monoclinic Sc₂Mn₃Zn₃Cd (#8) was studied in r2SCAN+rVV10 (remark: doubtful: the cell and its end members may not have kept one structure), where its energy of mixing from Sc2Mn3Zn4 and Sc2Mn3Cd4 in the Fmmm structure equals 64.03 meV/atom.
monoclinic Sc₂Mn₃ZnCd₃ (#8) was studied in HISS (remark: doubtful: it includes the strain energy of another functional's geometry), where its energy of mixing from Sc2Mn3Zn4 and Sc2Mn3Cd4 in the Fmmm structure equals 645.1 meV/atom.